According to MACE-MPA-0 (machine-learned potential), the point defect Li_Au in Pd-Au-In compound Pd₅AuIn₄ (P4/mmm) (on 1 of 4 sublattice sites) has a substitution energy of -0.85 eV.